Relaxed structures from a DFT study of Ru(CO)4 adsorbed on Al-terminated RuAl(100) precovered with 14.9 Al per nm²

They can include metastable forms and reference structures, such as a clean host or a free molecule. Learned potentials proposed many of the starting structures, and made any amorphous part.

A slab (Al64C4O4Ru37), relaxed in rev-vdW-DF2 with the first 48 atoms held:
109
Lattice="10.7907 0 0 -4.1503 9.9606 0 0 0 30" pbc="T T F"
Al 0 0 6
Al 4.15 0.83 6
Al 8.3 1.66 6
Al 1.66 2.49 6
Al 5.81 3.32 6
Al -0.83 4.15 6
Al 3.32 4.98 6
Al 7.471 5.81 6
Al 0.83 6.64 6
Al 4.98 7.471 6
Al -1.66 8.3 6
Al 2.49 9.131 6
Ru 2.075 0.415 7.496
Ru 6.225 1.245 7.496
Ru -0.415 2.075 7.496
Ru 3.735 2.905 7.496
Ru 7.886 3.735 7.496
Ru 1.245 4.565 7.496
Ru 5.395 5.395 7.496
Ru -1.245 6.225 7.496
Ru 2.905 7.056 7.496
Ru 7.055 7.886 7.496
Ru 0.415 8.716 7.496
Ru 4.565 9.546 7.496
Al 0 0 8.993
Al 4.15 0.83 8.993
Al 8.3 1.66 8.993
Al 1.66 2.49 8.993
Al 5.81 3.32 8.993
Al -0.83 4.15 8.993
Al 3.32 4.98 8.993
Al 7.471 5.81 8.993
Al 0.83 6.64 8.993
Al 4.98 7.471 8.993
Al -1.66 8.3 8.993
Al 2.49 9.131 8.993
Ru 2.075 0.415 10.489
Ru 6.225 1.245 10.489
Ru -0.415 2.075 10.489
Ru 3.735 2.905 10.489
Ru 7.886 3.735 10.489
Ru 1.245 4.565 10.489
Ru 5.395 5.395 10.489
Ru -1.245 6.225 10.489
Ru 2.905 7.056 10.489
Ru 7.055 7.886 10.489
Ru 0.415 8.716 10.489
Ru 4.565 9.546 10.489
Al 8.313 1.637 11.934
Al 5.78 3.33 11.947
Al 2.518 9.119 11.935
Al 4.12 0.859 11.959
Al 1.682 2.505 11.985
Al -0.802 4.162 11.95
Al 3.314 4.969 11.984
Al 7.459 5.846 11.97
Al 0.835 6.613 11.953
Al 5.001 7.469 11.991
Al -1.704 8.309 11.98
Al -4.132 9.921 11.987
Ru 7.9 3.716 13.413
Ru 0.418 8.716 13.398
Ru 6.24 1.239 13.453
Ru -0.398 2.046 13.463
Ru 5.389 5.407 13.533
Ru -1.249 6.237 13.522
Ru 2.902 7.046 13.531
Ru 4.585 9.537 13.519
Ru 2.044 0.44 13.6
Ru 3.733 2.915 13.597
Ru 1.238 4.577 13.598
Ru 7.073 7.887 13.738
Al 4.205 0.769 14.744
Al 5.889 3.304 14.728
Al -0.873 4.07 14.735
Al 2.459 9.147 14.715
Al 8.307 1.678 14.765
Al 7.502 5.699 14.76
Al 0.795 6.715 14.775
Al -1.526 8.345 14.834
Al 10.705 0.044 14.948
Al 1.611 2.527 14.902
Al 3.33 5.003 14.898
Al 4.9 7.478 14.895
Al 2.045 0.41 16.49
Al 3.931 2.785 16.473
Al 7.079 7.716 16.526
Al 6.168 1.256 16.575
Al 5.599 5.305 16.597
Al -1.202 5.949 16.575
Al 7.879 3.723 16.672
Al 1.082 4.718 16.65
Al 2.74 7.155 16.666
Al 0.593 8.744 16.709
Al 4.209 9.734 16.766
Al -0.699 2.197 16.892
C -1.341 8.625 17.14
O -2.067 7.344 17.403
Al 1.827 2.565 18.069
Al 3.402 4.902 18.085
Al 4.94 7.445 18.132
Al 6.446 9.797 18.147
Ru 2.212 0.105 19.092
C 4.038 0.557 19.556
O 5.081 0.846 19.963
C -2.126 8.365 19.979
C 1.379 1.113 20.457
O -2.254 7.374 20.553
O 0.878 1.665 21.344

A slab (Al64C4O4Ru37), relaxed in rev-vdW-DF2 with the first 48 atoms held:
109
Lattice="10.7907 0 0 -4.1503 9.9606 0 0 0 30" pbc="T T F"
Al 0 0 6
Al 4.15 0.83 6
Al 8.3 1.66 6
Al 1.66 2.49 6
Al 5.81 3.32 6
Al -0.83 4.15 6
Al 3.32 4.98 6
Al 7.471 5.81 6
Al 0.83 6.64 6
Al 4.98 7.471 6
Al -1.66 8.3 6
Al 2.49 9.131 6
Ru 2.075 0.415 7.496
Ru 6.225 1.245 7.496
Ru -0.415 2.075 7.496
Ru 3.735 2.905 7.496
Ru 7.886 3.735 7.496
Ru 1.245 4.565 7.496
Ru 5.395 5.395 7.496
Ru -1.245 6.225 7.496
Ru 2.905 7.056 7.496
Ru 7.055 7.886 7.496
Ru 0.415 8.716 7.496
Ru 4.565 9.546 7.496
Al 0 0 8.993
Al 4.15 0.83 8.993
Al 8.3 1.66 8.993
Al 1.66 2.49 8.993
Al 5.81 3.32 8.993
Al -0.83 4.15 8.993
Al 3.32 4.98 8.993
Al 7.471 5.81 8.993
Al 0.83 6.64 8.993
Al 4.98 7.471 8.993
Al -1.66 8.3 8.993
Al 2.49 9.131 8.993
Ru 2.075 0.415 10.489
Ru 6.225 1.245 10.489
Ru -0.415 2.075 10.489
Ru 3.735 2.905 10.489
Ru 7.886 3.735 10.489
Ru 1.245 4.565 10.489
Ru 5.395 5.395 10.489
Ru -1.245 6.225 10.489
Ru 2.905 7.056 10.489
Ru 7.055 7.886 10.489
Ru 0.415 8.716 10.489
Ru 4.565 9.546 10.489
Al 4.122 0.856 11.95
Al 8.333 1.632 11.953
Al 1.663 2.495 11.995
Al 5.776 3.336 11.951
Al -0.795 4.134 11.951
Al 3.317 4.976 11.995
Al 7.437 5.839 11.953
Al 0.858 6.614 11.951
Al 4.986 7.479 11.998
Al -1.699 8.32 11.953
Al 2.529 9.111 11.953
Al 6.634 9.952 11.998
Ru 6.231 1.241 13.419
Ru 7.885 3.736 13.412
Ru -1.251 6.229 13.419
Ru 0.415 8.716 13.411
Ru 2.073 0.421 13.56
Ru -0.409 2.075 13.561
Ru 3.729 2.909 13.582
Ru 1.251 4.561 13.582
Ru 5.389 5.395 13.56
Ru 2.907 7.049 13.561
Ru 7.051 7.888 13.624
Ru 4.569 9.543 13.624
Al 4.217 0.788 14.755
Al 8.241 1.727 14.765
Al 5.875 3.276 14.756
Al -0.895 4.195 14.756
Al 7.529 5.744 14.766
Al 0.763 6.683 14.755
Al -1.577 8.272 14.765
Al 2.406 9.16 14.764
Al 0.023 0.033 14.895
Al 1.658 2.487 14.928
Al 3.322 4.983 14.928
Al 4.958 7.437 14.895
Al 7.218 7.776 16.527
Al 4.403 9.656 16.523
Al 3.942 2.767 16.604
Al 1.038 4.703 16.603
Al 2.335 0.296 16.681
Al 6.25 1.228 16.734
Al -0.624 2.266 16.68
Al 5.605 5.204 16.683
Al -1.27 6.242 16.738
Al 2.644 7.173 16.678
Al 7.886 3.735 16.798
Al 0.415 8.716 16.797
Al 0.055 0.075 18.077
Al 1.685 2.528 18.096
Al 3.294 4.943 18.096
Al 4.922 7.397 18.075
O 7.429 0.534 19.886
O -2.474 6.946 19.91
C 7.376 7.61 19.98
C 4.219 9.832 19.963
Ru 5.797 8.722 20.193
C 0.037 0.029 21.367
C 4.899 7.461 21.362
O 0.562 0.782 22.061
O 4.359 6.715 22.052

A slab (Al64C4O4Ru37), relaxed in rev-vdW-DF2 with the first 48 atoms held:
109
Lattice="10.7907 0 0 -4.1503 9.9606 0 0 0 30" pbc="T T F"
Al 0 0 6
Al 4.15 0.83 6
Al 8.3 1.66 6
Al 1.66 2.49 6
Al 5.81 3.32 6
Al -0.83 4.15 6
Al 3.32 4.98 6
Al 7.471 5.81 6
Al 0.83 6.64 6
Al 4.98 7.471 6
Al -1.66 8.3 6
Al 2.49 9.131 6
Ru 2.075 0.415 7.496
Ru 6.225 1.245 7.496
Ru -0.415 2.075 7.496
Ru 3.735 2.905 7.496
Ru 7.886 3.735 7.496
Ru 1.245 4.565 7.496
Ru 5.395 5.395 7.496
Ru -1.245 6.225 7.496
Ru 2.905 7.056 7.496
Ru 7.055 7.886 7.496
Ru 0.415 8.716 7.496
Ru 4.565 9.546 7.496
Al 0 0 8.993
Al 4.15 0.83 8.993
Al 8.3 1.66 8.993
Al 1.66 2.49 8.993
Al 5.81 3.32 8.993
Al -0.83 4.15 8.993
Al 3.32 4.98 8.993
Al 7.471 5.81 8.993
Al 0.83 6.64 8.993
Al 4.98 7.471 8.993
Al -1.66 8.3 8.993
Al 2.49 9.131 8.993
Ru 2.075 0.415 10.489
Ru 6.225 1.245 10.489
Ru -0.415 2.075 10.489
Ru 3.735 2.905 10.489
Ru 7.886 3.735 10.489
Ru 1.245 4.565 10.489
Ru 5.395 5.395 10.489
Ru -1.245 6.225 10.489
Ru 2.905 7.056 10.489
Ru 7.055 7.886 10.489
Ru 0.415 8.716 10.489
Ru 4.565 9.546 10.489
Al 0.863 6.589 11.938
Al 2.55 9.12 11.938
Al 4.112 0.88 11.953
Al 8.327 1.633 11.951
Al 1.669 2.497 11.999
Al 5.774 3.335 11.953
Al -0.794 4.136 11.951
Al 3.32 4.971 12.002
Al 7.443 5.838 11.953
Al 4.989 7.474 12.002
Al -1.721 8.317 11.953
Al 6.638 9.95 11.999
Ru 0.423 8.71 13.309
Ru 6.216 1.237 13.442
Ru 7.899 3.727 13.408
Ru -1.242 6.237 13.442
Ru 2.068 0.42 13.587
Ru -0.399 2.065 13.565
Ru 3.731 2.894 13.642
Ru 1.246 4.567 13.589
Ru 5.39 5.399 13.56
Ru 2.901 7.058 13.58
Ru 7.064 7.894 13.642
Ru 4.564 9.544 13.588
Al 5.896 3.294 14.74
Al 7.528 5.741 14.74
Al 0.766 6.721 14.733
Al 2.392 9.159 14.734
Al 4.21 0.707 14.775
Al 8.257 1.706 14.759
Al -0.889 4.173 14.759
Al -1.523 8.294 14.775
Al 10.758 0.011 14.916
Al 1.638 2.517 14.917
Al 3.323 4.999 14.927
Al 4.964 7.461 14.927
Al 3.944 2.784 16.548
Al 7.248 7.74 16.548
Al 2.114 0.39 16.559
Al 6.194 1.261 16.629
Al 5.634 5.237 16.601
Al -1.272 6.249 16.628
Al 2.688 7.201 16.588
Al -0.569 2.177 16.722
Al 0.987 4.777 16.673
Al 4.273 9.703 16.674
Al 7.921 3.712 16.751
Al 0.408 8.72 16.848
Al 3.374 5.023 18.017
Al 4.962 7.404 18.018
Al 1.795 2.746 18.178
Al 6.458 9.736 18.182
C -1.304 9.864 18.401
O -0.249 9.159 18.58
Ru 1.595 0.739 19.82
C 3.099 1.511 20.736
C 0.143 1.701 20.715
C -2.669 9.02 20.748
O -0.725 2.274 21.211
O 4.027 1.94 21.268
O -2.693 8.002 21.288
